DFT results

DFT (PBE) gives C2Li2Pt [No. 164] (+1% uniaxial strain along [11-20], other dimensions held) a calculated E_gap of 0.00 eV.